We ran r2SCAN meta-GGA on N on O's site in amorphous Ga-Zn oxide (Ga:Zn = 5:1) (charge 0, with N bonded to Ga at 1.88 Å, Ga at 1.91 Å, Ga at 2.02 Å) (remark: a learned potential made the glass) and found that its Bader charge of that N is -1.17 e.